When cubic V₆IrGa (Pm3̄, no. 200) is calculated with DFT (r2SCAN), the shear elastic modulus is 101 GPa, the Young's modulus E is 263 GPa, the Poisson's ratio (μ) is 0.30, the mass density is 8.79 g/cm^3, the bulk modulus under hydrostatic loading is 219 GPa and the universal anisotropy index A^U is 0.17.
When triclinic LiCo(PO₄)F (P1̄, no. 2) is calculated with r2SCAN+U, the electron density-of-states effective mass is 13 m_0, the effective density of states in the conduction band at 300 K is 1.2e+21 cm⁻³, the splitting between the lowest CB and the next like-spin CB is 0.01 eV, the hole mass is 4.1 m_0, the density of states effective mass of holes is 6.0 m_0 and the hole effective density of states (Nv) at 300 K is 3.7e+20 cm⁻³.
When triclinic CaTi₄O₈ (P1̄, no. 2) is calculated with r2SCAN+U, the Ti 3d electron count per atom (filled states) is 2.0, the normalized first moment of the occupied Ti 3d projected density of states about the VBM is -4.60 eV, the O 2p electron count per atom (filled states) is 5.0 and the normalized first moment of the occupied O 2p projected density of states about the VBM is -4.88 eV.
We ran r2SCAN+rVV10 on K2ZrBr2Cl4 (C2/m) and found that its average QTAIM atomic volume of K is 22.2 Å^3, its average QTAIM atomic volume of Zr is 11.8 Å^3, its average QTAIM atomic volume of Br is 37.6 Å^3 and its average QTAIM atomic volume of Cl is 32.4 Å^3.
When BaGdF5 (C2/c) is calculated with DFT (r2SCAN), the mean Gd spin magnetic moment including the spin polarization it induces is 7 Bohr magnetons.
We ran r2SCAN+rVV10 on C2H3CuN4S (P21/c) and found that its C44 is 16.5 GPa, its C55 is 26.5 GPa, its C66 is 17.2 GPa, its C15 is -22.2 GPa, its C25 is 3.1 GPa and its C35 is -11.8 GPa.
We ran r2SCAN+rVV10 on monoclinic C₄H₄Ag₂O₄S (P2₁/c, no. 14) and found that its E(VB) − E(VB−1) is 0.00 eV.
When orthorhombic C₈H₅NOS₂ (Pna2₁, no. 33) is calculated with r2SCAN+rVV10, the E(VB) − E(VB−1) is 0.00 eV.